First-principles data

At the DFT-PBE level, GaZnRh4V2 in P4/mmm shows a density of 9.72 g/cm³, an energy above competing phases of 50 meV/atom, a cohesive energy of 5.12 eV/atom and a states at Fermi level of 1.29 per eV per atom.

According to r²SCAN+U, Rb2NaCeF6 in Fm-3m has a density of 4.02 g/cm³ and an energy above competing phases of 42 meV/atom.

At the DFT-PBE level, trirutile WV2O6 shows a density of 6.68 g/cm³, an energy above competing phases of 7 meV/atom, a cohesive energy of 6.45 eV/atom and a states at Fermi level of 0.29 per eV per atom. In the lab, WV2O6 (P42/mnm) shows a density of 6.64 g/cm³ (trirutile, powder, X-ray density).

According to DFT-PBE, IrOs2Mo in Cmcm has a density of 19.00 g/cm³, an energy above competing phases of -37 meV/atom, a cohesive energy of 7.82 eV/atom and a states at Fermi level of 0.46 per eV per atom.

At the r²SCAN+rVV10 level, VO2H in P2_1/c shows a density of 4.31 g/cm³, an energy above competing phases of -21 meV/atom, a cohesive energy of 5.36 eV/atom and a states at Fermi level of 0.24 per eV per atom. When VO2H (montroseite, Pnma) is measured, the density is 4 g/cm³.

At the DFT-PBE level, BeLi2B in F-43m shows a density of 1.62 g/cm³, an energy above competing phases of 294 meV/atom, a cohesive energy of 3.10 eV/atom and a states at Fermi level of 0.24 per eV per atom.

At the DFT-r2SCAN level, Nb3YN4 in R-3m shows a density of 7.67 g/cm³, an energy above competing phases of 165 meV/atom, a cohesive energy of 6.65 eV/atom and a states at Fermi level of 0.36 per eV per atom.

According to DFT-r2SCAN, RuWB2 in Imm2 has a density of 11.87 g/cm³, a cohesive energy of 6.84 eV/atom and a states at Fermi level of 0.27 per eV per atom.